With r²SCAN, we obtain for antisite silicon on the nitrogen sublattice adjacent to interstitial hydrogen in beta-Si₃N₄ (3-coordinate N site, mean N–Si bond length 1.73 Å, spin-only moments 0 μB (charge +2) and 1 μB (charge +1), charge +1 in a higher-lying local minimum) (remark: one charge is never the lowest (negative U); the pair isn't bound at some charges; such values missed their lab check) an emission width at 0 K (electron capture at charge +2) of 0.53 eV and an emission width at 0 K (hole capture at charge +1) of 0.61 eV.